DFT results

Task: estimate the PBEsol result for CrPSiO in Pmc2₁, orthorhombic (moments aligned ↑↑↓↓).
Answer: magnetic moment per atom 0.00 μB per atom

Q: What does r²SCAN give for Pd₂PtCo in Pmm2, orthorhombic?
A: The magnetic moment per atom is 0.75 μB per atom.

Q: What does r²SCAN give for GdSH in P4/nmm, tetragonal?
A: The magnetic moment per atom is 2.33 μB per atom.

Q: What does HSE06 give for AlMnLi₂O₄ in Pmn2₁, orthorhombic?
A: The magnetic moment per atom is 0.50 μB per atom.

Q: What does r²SCAN give for CrV₂C₆ in P6/mmm, hexagonal (same cell size and shape as V₂CrB₆)?
A: The magnetic moment per atom is 0.56 μB per atom.

Task: estimate the optB88-vdW result for Pt₃Co₂Fe in Cm, monoclinic.
Answer: magnetic moment per atom 1.19 μB per atom

Q: What does r²SCAN give for corundum-type V₂O₃ in R3̄c, rhombohedral (pressure: 9 GPa)?
A: The magnetic moment per atom is 0.80 μB per atom.

Q: What does r²SCAN give for MnNi2Zn in R-3m (on the lattice of MnIr2Zn)?
A: The magnetic moment per atom is 0.04 μB per atom.

Task: estimate the PBEsol result for Ni₃Fe₂V in P4/mmm, tetragonal (+2.4% isotropic strain within the (001) plane).
Answer: magnetic moment per atom 1.07 μB per atom

Q: What does r²SCAN give for Ni₂PdPt₂Fe₂ in C2/m, monoclinic?
A: The magnetic moment per atom is 1.24 μB per atom.

Q: What does vdW-DF2 give for Rb2CuTlF6 in Fm-3m?
A: The magnetic moment per atom is 0.00 μB per atom.

Q: What does MVS give for CuAl2O4 in Fd-3m (+1% uniaxial strain along [001], other dimensions held)?
A: The magnetic moment per atom is 0.14 μB per atom.

Q: What does HSE06 give for BaSrFe2O6 in P4/mmm (+6.75% shear strain between [001] and [100])?
A: The magnetic moment per atom is 0.80 μB per atom.

Q: What does HSE06 give for Ti2NbMoSe8 in Cm (+1.5% biaxial strain in the (100) plane, other dimensions held)?
A: The magnetic moment per atom is 0.09 μB per atom.

Task: estimate the PBEsol result for Ga₂CoFeV₂Mo₂ in P4̄m2, tetragonal.
Answer: magnetic moment per atom 0.38 μB per atom

Q: What does r²SCAN+rVV10 give for FeMn₃Ge₂F₁₂ in C2, monoclinic?
A: The magnetic moment per atom is 1.06 μB per atom.

Task: estimate the r²SCAN result for PdFeS₂ in P6̄m2, hexagonal (pressure: 8 GPa) (remark: doubtful).
Answer: magnetic moment per atom 0.60 μB per atom

Task: estimate the r²SCAN result for PbTm₃Si in Pm3̄m, cubic.
Answer: magnetic moment per atom 0.98 μB per atom

Task: estimate the rSCAN result for SnAlNi in F4̄3m, cubic (same cell size and shape as NiAlGe).
Answer: magnetic moment per atom 0.00 μB per atom

Q: What does LDA give for CuUCsSe₃ in Cmcm, orthorhombic?
A: The magnetic moment per atom is 0.33 μB per atom.

Task: estimate the HSE06 result for Y2ZnMnO6 in C2/m (spins alternating (010) planes).
Answer: magnetic moment per atom 0.00 μB per atom

Q: What does PBEsol+SOC give for Lu3Co2Zn in P4/mmm?
A: The magnetic moment per atom is 0.09 μB per atom.

Task: estimate the r²SCAN+SOC result for Heusler AlVMn₂ in Fm3̄m, cubic (remark: doubtful).
Answer: magnetic moment per atom 0.50 μB per atom
Experimentally, it has a saturation moment per atom of 0.455 μB (L2_1).

Q: What does PBEsol give for CrMn₂ZnO₆ in R3, rhombohedral?
A: The magnetic moment per atom is 0.40 μB per atom.